Simulation summary

ThPbCl8 (Cm) | r2SCAN+rVV10 | E_form -1.65 eV atom⁻¹
VTiMgB6 (P-6m2) | PBE | E_form -0.61 eV atom⁻¹
Hf2As4O13F2 (C2) | r2SCAN+rVV10 | E_form -2.16 eV atom⁻¹
MnCl3 (R-3c) | r2SCAN+U | E_form -1.17 eV atom⁻¹
Al3Os2 (I4/mmm) | PBE | E_form -0.47 eV atom⁻¹
Ga3NiLa (I4mm) | r2SCAN | E_form -0.67 eV atom⁻¹
SnFeCa (P4/nmm) | r2SCAN | E_form -0.30 eV atom⁻¹
GaSCl (Pca2_1) | PBE | E_form -0.91 eV atom⁻¹
CaMnSi2O6 (C2) | r2SCAN | E_form -2.91 eV atom⁻¹ [observed: CaMnSi2O6 (clinopyroxene, C2/c): formation enthalpy -2947.2 kJ/mol, or -3.0546 eV/atom (298 K)]
Fe2SrO4 (P2_1/m) | r2SCAN | E_form -2.06 eV atom⁻¹
Be2IrOs (Fm-3m) | PBE | E_form -0.26 eV atom⁻¹
digallium trisulfide (Ga2S3) (C2/m) | r2SCAN | E_form -0.70 eV atom⁻¹ [observed: Ga2S3 (Cc): formation enthalpy -122.8 kcal/mol (298 K)]
PtK2I4Cl2 (I4/mmm) | r2SCAN+rVV10 | E_form -1.06 eV atom⁻¹
AuCsCl3 (C2/m) | r2SCAN+rVV10 | E_form -1.27 eV atom⁻¹
Ga4TlAsP4 (R3m) | r2SCAN+rVV10 | E_form -0.32 eV atom⁻¹
BaSbO5H3 (P-1) | r2SCAN+rVV10 | E_form -1.78 eV atom⁻¹
ThK2I6 (P-31m) | r2SCAN+rVV10 | E_form -1.52 eV atom⁻¹
Mn3(BO3)2 (Pnnm) | HSE06 | E_form -2.25 eV atom⁻¹
TlYSe2 (R-3m) | r2SCAN | E_form -1.62 eV atom⁻¹
GaZnIrNi (R-3m) | r2SCAN | E_form -0.36 eV atom⁻¹
SiN (Cmc21) | PBE | E_form -0.81 eV atom⁻¹
MgLiKCl4 (I-4) | r2SCAN+rVV10 | E_form -2.15 eV atom⁻¹
PtCs6Te2 (Fm-3m) | PBE | E_form -0.58 eV atom⁻¹
Na3Ni4B4O12 (R3) | r2SCAN+U | E_form -1.92 eV atom⁻¹
Li3B5O9 (C2) | r2SCAN | E_form -2.49 eV atom⁻¹
Ti4C3N (Pm-3m) | r2SCAN | E_form -1.26 eV atom⁻¹
Cs2CuCoC6N6 (Fm-3m), spin polarization neglected | r2SCAN+rVV10 | E_form -0.06 eV atom⁻¹
TbB2H2 (P-3m1) | PBE | E_form -0.19 eV atom⁻¹
CuLu2Se3Cl (R3m) | r2SCAN+rVV10 | E_form -1.70 eV atom⁻¹
S2Cl3 (P-1) | r2SCAN+D4 | E_form -0.23 eV atom⁻¹
HfSe2S (P2_1/m) | r2SCAN+rVV10 | E_form -1.27 eV atom⁻¹
Ni6MnV (Fm-3m) | r2SCAN+rVV10 | E_form -0.17 eV atom⁻¹